compound, symmetry, system, theory, remark, result
HfWO5, Pmma, "Nb_{W}, 1 of 4 replaced", PBEsol, -, unit-cell parameter a 7.398 Å; b lattice parameter 3.838 Å; unit-cell edge length c 6.240 Å; average of the 6 shortest interatomic distances from the doping site 1.963 Å; change in average atomic volume 1.295 %
Mn3IrN, R-3m, -, PBE, not the ground state, unit-cell parameter a 5.517 Å; unit-cell edge length c 6.760 Å; density 10.37 g/cm^3; ⟨d_NN⟩ 2.112 Å; average bond length from Ir to its 12 closest atoms 2.759 Å